Li4CdGe2TeSe6 [Cc]
functional: the study of doping limits (r²SCAN, against HSE06's band edges)
E$_C$ − E$_F$ at the n-type doping limit: 0.90 eV
p-type doping limit above the VBM: 0.87 eV
lower of the two doping limits, each measured into the gap from its band edge: 0.87 eV

Ga$_2$Se$_5$ [C2/m, #12]
functional: the study of doping limits (r²SCAN+rVV10, against HSE06's band edges)
E$_C$ − E$_F$ at the n-type doping limit: 0.80 eV
p-type doping limit above the VBM: 0.32 eV
larger of the n-type and p-type doping limits: 0.80 eV

AgCu$_2$AsS$_4$ [I$\bar{4}$, #82]
functional: the study of doping limits (r²SCAN, against HSE06's band edges)
E$_C$ − E$_F$ at the n-type doping limit: 0.32 eV

RbAlTe$_2$ [C2/c, #15]
functional: the study of doping limits (r²SCAN+rVV10, against HSE06's band edges)
E$_C$ − E$_F$ at the n-type doping limit: 0.57 eV

Y$_6$WO$_{12}$ [R$\bar{3}$, #148]
functional: the study of doping limits (r²SCAN, against HSE06's band edges)
E$_C$ − E$_F$ at the n-type doping limit: 0.60 eV
p-type doping limit above the VBM: 1.24 eV

edgarbaileyite (Hg$_6$Si$_2$O$_7$)
functional: the study of doping limits (r²SCAN+rVV10, against HSE06's band edges)
E$_C$ − E$_F$ at the n-type doping limit: 0.06 eV

W$_2$SeS$_3$ [Pbcm, #57]
functional: the study of doping limits (r²SCAN+rVV10, against HSE06's band edges)
E$_C$ − E$_F$ at the n-type doping limit: -0.98 eV

CuAlO$_2$ [Pna2$_1$, #33]
functional: the study of doping limits (r²SCAN, against HSE06's band edges)
E$_C$ − E$_F$ at the n-type doping limit: 1.17 eV
p-type doping limit above the VBM: -0.15 eV

SmZnAsO [R$\bar{3}$m, #166]
functional: the study of doping limits (r²SCAN, against HSE06's band edges)
E$_C$ − E$_F$ at the n-type doping limit: 0.69 eV
p-type doping limit above the VBM: -1.04 eV

zircon-type LuVO4 [I41/amd]
functional: the study of doping limits (r²SCAN, against HSE06's band edges)
E$_C$ − E$_F$ at the n-type doping limit: -0.85 eV
p-type doping limit above the VBM: 0.91 eV

KAlTe$_2$ [I4/mcm, #140]
functional: the study of doping limits (r²SCAN, against HSE06's band edges)
E$_C$ − E$_F$ at the n-type doping limit: 0.65 eV

Zn$_3$P$_2$S$_8$ [P$\bar{4}$n2, #118]
functional: the study of doping limits (r²SCAN, against HSE06's band edges)
E$_C$ − E$_F$ at the n-type doping limit: 1.65 eV
p-type doping limit above the VBM: 0.61 eV

Ga$_2$Ti$_2$O$_7$ [P2$_1$/c, #14]
functional: the study of doping limits (r²SCAN, against HSE06's band edges)
E$_C$ − E$_F$ at the n-type doping limit: 1.04 eV
p-type doping limit above the VBM: 1.90 eV

TbCuTeS [P2$_1$/c, #14]
functional: the study of doping limits (r²SCAN, against HSE06's band edges)
E$_C$ − E$_F$ at the n-type doping limit: 0.43 eV

LaAsTe [Pnma, #62]
functional: the study of doping limits (r²SCAN+rVV10, against HSE06's band edges)
E$_C$ − E$_F$ at the n-type doping limit: -0.70 eV
p-type doping limit above the VBM: -0.46 eV
lower of the two doping limits, each measured into the gap from its band edge: -0.70 eV

GeO [P2$_1$2$_1$2$_1$, #19]
functional: the study of doping limits (r²SCAN, against HSE06's band edges)
E$_C$ − E$_F$ at the n-type doping limit: 0.26 eV

BAs [P6$_3$mc, #186]
functional: the study of doping limits (r²SCAN+rVV10, against HSE06's band edges)
E$_C$ − E$_F$ at the n-type doping limit: -0.05 eV
p-type doping limit above the VBM: -1.02 eV

Ag2CdGeTe3Se [Cm]
functional: the study of doping limits (r²SCAN+rVV10, against HSE06's band edges)
E$_C$ − E$_F$ at the n-type doping limit: 0.23 eV
p-type doping limit above the VBM: 0.07 eV

SrCa6Zn8Os(CO3)16 [R-3]
functional: the study of doping limits (r²SCAN, against HSE06's band edges)
E$_C$ − E$_F$ at the n-type doping limit: 4.03 eV

triclinic NbS$_3$
functional: the study of doping limits (r²SCAN+rVV10, against HSE06's band edges)
E$_C$ − E$_F$ at the n-type doping limit: -0.36 eV
p-type doping limit above the VBM: 0.04 eV

Li$_4$BaAs$_2$ [R$\bar{3}$m, #166]
functional: the study of doping limits (r²SCAN, against HSE06's band edges)
E$_C$ − E$_F$ at the n-type doping limit: -0.80 eV

Li$_4$ZnGe$_2$Te$_3$S$_4$ [C2, #5]
functional: the study of doping limits (r²SCAN+rVV10, against HSE06's band edges)
E$_C$ − E$_F$ at the n-type doping limit: 0.90 eV
p-type doping limit above the VBM: 0.98 eV
lower of the two doping limits, each measured into the gap from its band edge: 0.90 eV

Mg$_2$OSe [Pmmn, #59]
functional: the study of doping limits (r²SCAN, against HSE06's band edges)
E$_C$ − E$_F$ at the n-type doping limit: 0.38 eV
p-type doping limit above the VBM: -0.16 eV

Cu$_2$HgIn$_2$S$_5$ [Cm, #8]
functional: the study of doping limits (r²SCAN, against HSE06's band edges)
E$_C$ − E$_F$ at the n-type doping limit: 0.06 eV
p-type doping limit above the VBM: 0.13 eV